First-principles data

[HSE] monoclinic ZrO2 (space group P21/c), C on O's site next to Ge on Zr's site, charge +1, spin 1/2, on the O site with 4 Zr at a mean 2.21 Å, about C1 symmetry, nucleus: O with 3 Zr at 2.09 to 2.18 Å, 2.73 Å from the atom with the most spin (remark: this charge is never the stable one): principal ¹⁷O hyperfine value (smallest in size) = -7.62 MHz, principal ¹⁷O hyperfine value (middle in size) = -7.89 MHz, principal ¹⁷O hyperfine value (largest in size) = -17.0 MHz, core-polarization part of the isotropic ¹⁷O hyperfine coupling = 2.09 MHz
[HSE] m-hafnia, substitutional Sn impurity at the Hf site next to a substitutional Y impurity at the Hf site (SnHf–YHf), charge +1, spin 1, about C1 symmetry, nucleus: O with 2 Hf at 2.11 to 2.20 Å and 1 Y at 2.25 Å, with the most spin: principal ¹⁷O hyperfine value (smallest in size) = 37.1 MHz, principal ¹⁷O hyperfine value (middle in size) = 37.8 MHz, principal ¹⁷O hyperfine value (largest in size) = -139 MHz, core-polarization part of the isotropic ¹⁷O hyperfine coupling = 49.9 MHz
[HSE] sapphire (aluminum oxide), substitutional Mg impurity at the Al site next to a substitutional Y impurity at the Al site (MgAl–YAl), charge +1, spin 1, about C1 symmetry, nucleus: O with 4 Al at 1.88 to 2.05 Å, 2.44 Å from the atom with the most spin: principal ¹⁷O hyperfine value (smallest in size) = 3.09 MHz, principal ¹⁷O hyperfine value (middle in size) = 3.18 MHz, principal ¹⁷O hyperfine value (largest in size) = -41.4 MHz, core-polarization part of the isotropic ¹⁷O hyperfine coupling = 12.4 MHz